Calculated properties

Q: What does ωB97M-V//ωB97X-D3(BJ) give for gaseous Ag(PH3) (name: (phosphine)silver)?
A: The Ag 5s share of the orbital emptied by vertical ionization is 82 %, the P 3s share of the orbital emptied by vertical ionization is 6 %, the P 3p share of the orbital emptied by vertical ionization is 5 %, the share of the orbital emptied by vertical ionization that lies outside the free atoms' occupied shells is 7 % and the root-mean-square radius of the orbital emptied by vertical ionization is 2.1 Å.